First-principles data

According to DFT (r2SCAN), In3GaSb4 (space group P-43m) has a ΔE_mix vs. F4̄3m GaSb and F4̄3m InSb of 12.20 meV/atom.